{"formula": "Hf2Zr2FeNiAs2", "sg": "Pm, no. 6", "xc": "HSE06 hybrid DFT", "remark": "doubtful: it includes the strain energy of another functional's geometry", "enthalpy of mixing ΔH_mix from the Pm end members Zr4FeNiAs2 and Hf4FeNiAs2 [meV/atom]": 0.708}